Simulation summary

When a Si vacancy near the interface of SiO2 on Si(001) (model 3) (4.9 Å into the Si from interface 1, at a site bonded to 4 Si) is calculated with HSE06 (remark: one site in one model; shallow levels aren't counted; a nearby site is lower; a lower state of another sort isn't counted; a broken-symmetry spin state), the energetically favored charge state with EF at the VBM of silicon is 1 e and the q(EF = EC), Si is -2 e.
We ran HISS on an interstitial H atom near the interface of a HfSiO4 layer on Si(001) (4.1 Å into the amorphous HfSiO4 from interface 2, the lower (001) face of Si against HfSiO4, bonded to 1 O at charge +1, bonded to 1 Hf + 1 Si at charge -1) (remark: one site in one model; shallow levels aren't counted; includes a wider rearrangement of the stack) and found that its energetically favored charge state with EF at the VBM of silicon is 1 e and its q(EF = EC), Si is -1 e.